Crystal & Symmetry & Functional & Formation energy [eV/atom] \\
\hline
Na2PtIBr5 & P1 & HSE06+D3(BJ) & -1.1 \\
Si3P4 & Fd-3m & PET-MAD-S 1.6 (machine-learned potential) & 0.0 \\